With r²SCAN, we obtain for CrRu3 (P63/mmc, No. 194) a shear modulus G of 147 GPa and a Young modulus of 368 GPa.

With r²SCAN, we obtain for Ni3InGa2 (P6/mmm, No. 191) a shear modulus G of 70 GPa and a Young modulus of 178 GPa.

Calculations on Th2GeTe (R-3m) with r²SCAN yield a shear modulus G of 38 GPa and a Young modulus of 98 GPa.

With r²SCAN, we obtain for Zr35TiNi11BiN12 (Pmm2, No. 25) a shear modulus G of 80 GPa and a Young modulus of 206 GPa.